Relaxed structures from a DFT study of interstitial Ta in InAl7N8 (Cm)

They can include metastable forms and reference structures, such as a clean host or a free molecule. Learned potentials proposed many of the starting structures, and made any amorphous part.

A periodic cell (Al28In4N32Ta, charge +2, atomic moments summing to 0.6 μB), relaxed in r2SCAN with forces of up to 0.27 eV/Å left:
65
Lattice="-5.0701 6.3149 5.4776 5.0701 6.3149 -5.4776 -5.1002 6.3149 -5.4806" pbc="T T T"
Al -0.068 11.065 -8.271
N -0.78 9.602 -7.401
Al -2.569 12.646 -7.385
Al -2.678 15.808 -7.351
Al -2.613 9.582 -7.264
N -0.619 12.655 -7.341
N -3.184 12.558 -5.609
N -3.377 15.923 -5.576
N -3.042 6.324 -5.468
N -3.219 9.474 -5.456
In -0.028 9.515 -5.484
N 2.068 9.487 -5.472
Al -0.087 6.313 -5.436
N 1.854 6.324 -5.434
Al -2.597 7.905 -4.556
Al -2.719 11.029 -4.566
N -0.72 7.824 -4.515
Al 2.486 7.904 -4.546
N -5.812 8.012 -4.509
N -0.74 11.321 -4.511
Ta -3.293 14.178 -4.509
N -5.805 14.371 -4.468
N -5.855 17.315 -4.503
N -5.757 10.92 -4.44
Al -1.225 13.028 -3.863
N -3.232 4.712 -2.777
Al -0.044 4.768 -2.777
N 1.849 4.765 -2.753
Al -5.152 7.936 -2.772
N -3.245 7.926 -2.759
Al -0.047 7.91 -2.784
N 1.856 7.905 -2.748
Al -5.15 11.04 -2.701
Al -0.018 11.043 -2.723
N -3.241 11.075 -2.733
Al -5.408 14.262 -2.625
N -3.473 14.295 -2.514
N -0.733 6.343 -2.096
N -0.76 12.734 -2.058
Al -2.584 6.314 -1.993
N -5.866 9.467 -1.967
Al -2.592 9.485 -1.867
N -0.679 9.499 -1.908
Al -2.552 3.195 -1.826
N -0.602 3.198 -1.811
Al -7.599 12.594 -1.782
N -5.723 12.596 -1.785
Al -2.778 12.672 -1.782
Al -4.785 6.235 -0.225
N -2.932 6.202 -0.12
In -0.312 6.294 -0.084
Al -0.26 9.556 -0.051
Al -0.054 3.167 0.047
In -5.185 9.423 -0.009
N -3.004 9.499 -0.048
In -0.04 12.648 -0.028
Al -2.768 7.89 0.948
Al -7.68 11.049 0.907
Al -2.62 11.052 0.922
Al -2.513 4.687 0.955
N -5.805 11.134 0.975
N -4.833 7.645 1.051
N -3.217 4.786 2.721
N -2.968 7.92 2.906
Al -4.8 8.039 2.927
